Q: What does RPBE give for H_i (q = 0) in Rb2MnTe2 in C2/c, No. 15 (cell size N_atoms = 30)?
A: The M_tot per cell is 29 μ_B and the max. atomic spin moment ms is 4.368 μ_B.

Q: What does DFT (PBEsol) give for a neutral Mg-on-Si antisite in chalcopyrite MgSiAs2 in I-42d (32-atom cell) (remark: doubtful: the moment doesn't fit the electron count, so bands are partly filled on this k-mesh)?
A: The M_tot per cell is 1.123 μ_B and the max. atomic spin moment ms is 0.073 μ_B.

Task: estimate the DFT (PBEsol) result for Pb substituting for Al (site 1 of 2) in YTiAl2O6 in R3 (12.5% Pb).
Answer: M_tot per cell 3 μ_B and max. atomic spin moment ms 0.861 μ_B

Q: What does DFT (PBEsol) give for Zn substituting for In in InAlO3 in R3c (1 in 8) (remark: doubtful: the moment doesn't fit the electron count, so bands are partly filled on this k-mesh)?
A: The M_tot per cell is 0.544 μ_B and the max. atomic spin moment ms is 0.048 μ_B.

Task: estimate the DFT (PBE) result for In_Pb in PbTiO3 in Pm, No. 6 (sublattice concentration 1/6) (remark: doubtful).
Answer: M_tot per cell 1 μ_B and max. atomic spin moment ms 0.389 μ_B

Q: What does DFT (PBE) give for v_Ga (q = 0) in MgZnGa4O8 in F-43m, No. 216 (cell size N_atoms = 28)?
A: The M_tot per cell is 3 μ_B and the max. atomic spin moment ms is 0.391 μ_B.

Task: estimate the DFT (r2SCAN) result for Cd_Li in KLiSe in P4/nmm, No. 129 (sublattice concentration 1/16) (remark: doubtful).
Answer: M_tot per cell 1 μ_B and max. atomic spin moment ms 0.195 μ_B

Task: estimate the DFT (PBEsol) result for v_Ge (q = 0) in phenacite-type Ge3N4 (cell size N_atoms = 28).
Answer: M_tot per cell 4 μ_B and max. atomic spin moment ms 0.724 μ_B

Task: estimate the DFT-LDA result for a neutral N-on-Cl antisite in H12CrN4Cl2I in C2/m (40-atom cell).
Answer: M_tot per cell 4 μ_B and max. atomic spin moment ms 3.120 μ_B

Q: What does TPSS give for Sn_Nb in Nb2O5 in Pbam, No. 55 (sublattice concentration 1/8)?
A: The M_tot per cell is 1 μ_B and the max. atomic spin moment ms is 0.527 μ_B.

Q: What does DFT (PBEsol) give for a neutral As vacancy (site 2 of 7) in Ga5Al2As7 in Cm (42-atom cell) (remark: doubtful)?
A: The M_tot per cell is 0.331 μ_B and the max. atomic spin moment ms is 0.037 μ_B.

Q: What does DFT (PBEsol) give for Pb_Sn in CuSnF6 in P-1, No. 2 (sublattice concentration 1/4)?
A: The M_tot per cell is 4 μ_B and the max. atomic spin moment ms is 0.758 μ_B.

Task: estimate the MS2 result for Hg_Ga in β-GaS in P63/mmc, No. 194 (25% Hg-doped) (remark: doubtful).
Answer: M_tot per cell 0.181 μ_B and max. atomic spin moment ms 0.110 μ_B

Task: estimate the DFT (PBEsol) result for v_Ga (q = 0) (site 1 of 2) in InGa2Al3N6 in P3m1, No. 156 (cell size N_atoms = 36) (remark: doubtful: the moment doesn't fit the electron count, so bands are partly filled on this k-mesh).
Answer: M_tot per cell 2.124 μ_B and max. atomic spin moment ms 0.388 μ_B

Task: estimate the DFT (r2SCAN) result for Au substituting for Ni in Hf2PtNiGe2 in P-4m2 (1 in 4) (remark: doubtful).
Answer: M_tot per cell 0.154 μ_B and max. atomic spin moment ms 0.018 μ_B

Q: What does DFT (PBEsol) give for Si_As in In5GaN4As2 in P31m, No. 157 (sublattice concentration 1/6) (remark: doubtful)?
A: The M_tot per cell is 0.245 μ_B and the max. atomic spin moment ms is 0.028 μ_B.

Task: estimate the vdW-DF-cx result for Ge_N (site 1 of 2) in β-Si3N4 (sublattice concentration 1/16) (remark: doubtful).
Answer: M_tot per cell 0.500 μ_B and max. atomic spin moment ms 0.226 μ_B

Task: estimate the DFT (PBEsol) result for Al_i (q = 0) in zinc-blende AlP (cell size N_atoms = 32) (remark: doubtful: the moment doesn't fit the electron count, so bands are partly filled on this k-mesh).
Answer: M_tot per cell 0.775 μ_B and max. atomic spin moment ms 0.014 μ_B

Task: estimate the rVV10 result for Br_S (site 3 of 3) in ZrS3 in P21/m, No. 11 (doped at 1 in 24, biaxially strained by +2% in the (001) plane) (remark: doubtful).
Answer: M_tot per cell 0.333 μ_B and max. atomic spin moment ms 0.148 μ_B

Task: estimate the r2SCAN+rVV10 result for Bi_Te (4-fold site) in CsCaYTe3 in Cmcm, No. 63 (sublattice concentration 1/18).
Answer: M_tot per cell 1 μ_B and max. atomic spin moment ms 0.348 μ_B

Q: What does DFT-LDA give for a neutral Cl vacancy in HfNCl in R-3m (24-atom cell) (remark: doubtful)?
A: The M_tot per cell is 0.124 μ_B and the max. atomic spin moment ms is 0.028 μ_B.

Task: estimate the DFT (PBE) result for v_Si (q = 0) (site 1 of 2) in HfZrSi2O8 in I-4m2, No. 119 (cell size N_atoms = 36).
Answer: M_tot per cell 4 μ_B

Task: estimate the RPBE result for P_i (q = 0) in InAl2P3 in P3m1, No. 156 (cell size N_atoms = 24) (remark: doubtful: the moment doesn't fit the electron count, so bands are partly filled on this k-mesh).
Answer: M_tot per cell 0.780 μ_B and max. atomic spin moment ms 0.325 μ_B

Q: What does DFT-LDA give for Pb_Al (next to 3 P and 1 Sb) in Al2PSb in Pmm2, No. 25 (sublattice concentration 1/12) (remark: doubtful)?
A: The M_tot per cell is 0.000 μ_B and the max. atomic spin moment ms is 0.000 μ_B.